We ran r2SCAN+rVV10 on a (10-1)-oriented C14H14Cl2N4Zn surface (No. 4) (outermost layer H, subsurface H) and found that its direction-averaged surface stress (tensile positive) is 0.0 N/m.
When a (001)-oriented ScAs3S6 surface (No. 11) (outermost layer S (out of AsS2), subsurface AsS (out of AsS2) and As) is calculated with r2SCAN+rVV10, the direction-averaged surface stress (tensile positive) is 0.3 N/m.